Calculated properties

[r²SCAN] N segregated at the Σ9 (114)[1-10] symmetric tilt grain boundary in fcc Cu, area per solute atom of 1.08 nm² (remark: not checked against measurements; the fracture surfaces are metastable): surface segregation energy from an interstitial site in bulk Cu, solute at its most stable site on either fracture surface (negative if bound) = -1.60 eV